hexagonal Pd₆Ge₂As in P-62m by DFT (r2SCAN) => average Bader charge of Pd -0.15 e, average Bader charge of Ge 0.43 e, average Bader charge of As 0.07 e
cubic VMnFeRu in F-43m by DFT (r2SCAN) => average Bader charge of V 1.02 e, average Bader charge of Mn 0.46 e, average Bader charge of Fe -0.28 e, average Bader charge of Ru -1.20 e
orthorhombic La₄SnSbO in Cmcm by r2SCAN+rVV10 => average Bader charge of La 1.31 e, average Bader charge of Sn -1.98 e, average Bader charge of Sb -1.85 e, average Bader charge of O -1.43 e
monoclinic KCeCl₅ in C2/c by r2SCAN+rVV10 => average Bader charge of K 0.89 e, average Bader charge of Ce 2.20 e, average Bader charge of Cl -0.62 e
cubic Ca₆Mg₂₃ in Fm-3m by DFT (r2SCAN) => average Bader charge of Ca 1.26 e, average Bader charge of Mg -0.33 e
hexagonal ScMnSn in P-62m by DFT (r2SCAN) => average Bader charge of Sc 1.47 e, average Bader charge of Mn 0.13 e, average Bader charge of Sn -1.60 e
triclinic K₂Cl₃F₆ in P-1 by DFT (r2SCAN) => average Bader charge of K 0.92 e, average Bader charge of Cl 0.51 e, average Bader charge of F -0.56 e
hexagonal Y₃Pd₂Ag₃ in P-62m by DFT (r2SCAN) => average Bader charge of Y 1.71 e, average Bader charge of Pd -1.47 e, average Bader charge of Ag -0.73 e
rhombohedral Tl₆PoO₆ in R-3 by DFT (r2SCAN) => average Bader charge of Tl 0.67 e, average Bader charge of Po 2.91 e, average Bader charge of O -1.16 e
monoclinic (N₂H₆)Br₂·2H₂O in P2₁/c by r2SCAN+rVV10 => average Bader charge of N -0.84 e, average Bader charge of H 0.56 e, average Bader charge of O -1.24 e, average Bader charge of Br -0.73 e
monoclinic NaLiSb₂S₄ in C2 by DFT (r2SCAN) => average Bader charge of Na 0.86 e, average Bader charge of Li 0.92 e, average Bader charge of Sb 1.25 e, average Bader charge of S -1.07 e
monoclinic KTlMn₂Br₆ in C2/c by r2SCAN+U+rVV10 => average Bader charge of K 0.85 e, average Bader charge of Tl 0.68 e, average Bader charge of Mn 1.32 e, average Bader charge of Br -0.70 e
tetragonal SrLa₂SnC in P4/mmm by DFT (r2SCAN) => average Bader charge of Sr 1.32 e, average Bader charge of La 1.41 e, average Bader charge of Sn -2.13 e, average Bader charge of C -2.01 e
Zr2MnPd9 in P4/mmm by DFT (r2SCAN) => average Bader charge of Zr 1.81 e, average Bader charge of Mn 0.93 e, average Bader charge of Pd -0.51 e
cubic YHO in F-43m by DFT (r2SCAN) => average Bader charge of Y 2.16 e, average Bader charge of O -1.45 e, average Bader charge of H -0.71 e
Hf2TiIn3 in Cmmm by DFT (r2SCAN) => average Bader charge of Hf 0.79 e, average Bader charge of Ti 0.85 e, average Bader charge of In -0.81 e
TlGaSnSe3 in Cmcm by r2SCAN+rVV10 => average Bader charge of Tl 0.57 e, average Bader charge of Ga 0.99 e, average Bader charge of Sn 0.96 e, average Bader charge of Se -0.84 e
monoclinic Na₄V₂(PO₄)₃ in Cc by r2SCAN+U => average Bader charge of Na 0.90 e, average Bader charge of V 1.85 e, average Bader charge of P 3.88 e, average Bader charge of O -1.58 e
Pd6AuZn in P4/mmm by DFT (r2SCAN) => average Bader charge of Pd -0.07 e, average Bader charge of Au -0.16 e, average Bader charge of Zn 0.59 e
hexagonal Dy₃Mn₃Ga₂Si in P-62m by DFT (r2SCAN) => average Bader charge of Dy 1.44 e, average Bader charge of Mn 0.11 e, average Bader charge of Ga -1.56 e, average Bader charge of Si -1.52 e
orthorhombic K₂TiTeS₂ in Cmcm by r2SCAN+rVV10 => average Bader charge of K 0.82 e, average Bader charge of Ti 1.74 e, average Bader charge of Te -1.07 e, average Bader charge of S -1.16 e
orthorhombic BaAgScSeS₂ in Cmcm by DFT (r2SCAN) => average Bader charge of Ag 0.19 e, average Bader charge of Ba 1.48 e, average Bader charge of Sc 1.87 e, average Bader charge of Se -1.09 e, average Bader charge of S -1.23 e
monoclinic Ag₂UO₂F₄ in C2/m by DFT (r2SCAN) => average Bader charge of Ag 0.82 e, average Bader charge of U 3.15 e, average Bader charge of O -0.96 e, average Bader charge of F -0.72 e
tetragonal CeZnAsO in P4/nmm by DFT (r2SCAN) => average Bader charge of Ce 2.00 e, average Bader charge of Zn 0.51 e, average Bader charge of As -1.18 e, average Bader charge of O -1.33 e